Computed values

Task: estimate the rev-vdW-DF2 result for the reaction Al(N(CH3)2)(Cp)* → Al(Cp)* + N(CH3)2* on Al/Cu-terminated θ-CuAl2(101) (remark: this method puts whole depositions too far uphill).
Answer: energy of reaction with all species adsorbed separately 0.03 eV